cubic KY3F10 (Fm-3m, no. 225), Y_i center; r2SCAN with HSE06 band edges; photoluminescence linewidth at 300 K for recombination of a valence-band hole with the defect in charge state +2: 0.69 eV